Q: What does rev-vdW-DF2 give for the reaction NiCl* + H* → Ni* + HCl* on Ni/Si-terminated NiSi(010) (axes b < a < c) (remark: this method missed its lab check; the surface itself rearranges)?
A: The reaction barrier referenced to the separately adsorbed reactants is 1.54 eV.

Q: What does rev-vdW-DF2 give for the surface reaction H2* + Cl* → HCl* + H* on the Al-terminated Ni2Al3(10-11) surface (remark: this method missed its lab check; the top lies below the separated reactants or products)?
A: The reaction barrier referenced to the separately adsorbed reactants is 1.38 eV.